Simulation summary

| Compound | System | Method | Remark | Result |
|---|---|---|---|---|
| bare a-HfO<sub>2</sub> | tricarbonyl(trimethylenemethane)ruthenium adsorbed, A = 1.19 nm² per cell | transition-state theory on ωB97M-V//r2SCAN+rVV10 | not checked against measurements; one patch of a glass that a learned potential made; the adsorbed molecule has a nearly broken bond | Arrhenius E<sub>a</sub> for molecular desorption at 250 °C 1.10 eV; log10 of the molecular desorption rate constant in s⁻¹ at 150 °C 5.4; log10 of the molecular desorption rate constant in s⁻¹ at 250 °C 8.0; log10 of the molecular desorption rate constant in s⁻¹ at 350 °C 9.7; log10 of the molecular desorption rate constant in s⁻¹ at 450 °C 10.8 |
| clean TiN(100) surface | reaction Mo(MeCp)(CO)2(NO) → O* + C8H7MoNO2* (Mo(MeCp)(CO)2(NO) = dicarbonyl(methylcyclopentadienyl)(nitrosyl)molybdenum) at a full inhibitor layer of aniline (bound by aniline → C6H6N* + ½ H2; 4.5 per nm²), supercell area 1.78 nm², p<sub>gas</sub> = 10 Pa | transition-state theory on rev-vdW-DF2//r2SCAN+rVV10 | not checked against measurements; from a constrained structure, not a true saddle; its electronic state is in doubt; the final products' energy is unknown; with estimated vibrations | log10 of the net turnover frequency in s⁻¹ at 150 °C, neglecting competing reactions -45.9; log10 of the net turnover frequency in s⁻¹ at 250 °C, neglecting competing reactions -37.8; log10 of the net turnover frequency in s⁻¹ at 350 °C, neglecting competing reactions -32.3 |
| bare (111) face of copper | dicobalt hexacarbonyl tert-butylacetylene adsorbed on a full inhibitor layer of aniline (bound by aniline → C6H6N* + ½ H2; 5.4 per nm²), A = 1.48 nm² per cell | transition-state theory on optB88-vdW//r2SCAN+rVV10 | not checked against measurements; with estimated vibrations | log10 of the molecular desorption rate constant in s⁻¹ at 150 °C 9.6; log10 of the molecular desorption rate constant in s⁻¹ at 250 °C 11.4; log10 of the molecular desorption rate constant in s⁻¹ at 350 °C 12.6 |
| amorphous SiO<sub>2</sub> with 4.1 OH/nm² | reaction [C2F3O2]* + HfCp(NMe2)3 → NMe2* + [C2F3O2]Hf(C5H5)(NMe2)2 (HfCp(NMe2)3 = (cyclopentadienyl)tris(dimethylamido)hafnium) at a full inhibitor layer of CF3COOH (bound by CF3COOH + OH* → C2O2F3* + H2O; 3.4 per nm²), less one molecule per cell,, A = 1.45 nm² per cell | rev-vdW-DF2//r2SCAN+rVV10 | not checked against measurements; one patch of a glass that a learned potential made; the slab has a lower form | saddle-point energy relative to the isolated reactants 0.96 eV; activation barrier relative to the adsorbed state 1.62 eV; reaction energy with the products still adsorbed, referenced to the separated reactants -1.30 eV; ΔE<sub>rxn</sub> (separated reactants → separated products) -0.85 eV |
| bare Ru(0001) | TiI4 adsorbed on a full inhibitor layer of butanethiol (bound by BuSH → C4H9S* + ½ H2; 5.7 per nm²), 1.57 nm² cell, gas at 10 Pa | transition-state theory on r2SCAN+rVV10 | not checked against measurements; with estimated vibrations | log10 of the equilibrium fractional coverage of the molecular (non-dissociated) precursor state at 400 °C, ignoring its reactions -8.3 |
| bare (110) face of tungsten | reaction C5H14NSi* → CH2* + C4H12NSi* at a full inhibitor layer of (dimethylamino)trimethylsilane (bound by SiMe3(NMe2) → SiC5H14N* + ½ H2; 2.0 per nm²), A = 1.48 nm² per cell | transition-state theory on rev-vdW-DF2//r2SCAN+rVV10 | r2SCAN+rVV10 missed its lab check on layers' densities and losses; with estimated vibrations | Arrhenius activation energy in the forward direction at 250 °C 0.17 eV; base-10 logarithm of the forward rate constant in s⁻¹ at 250 °C 10.9; log₁₀ of the forward reaction rate per surface site (s⁻¹) at 250 °C, back reaction ignored 10.9 |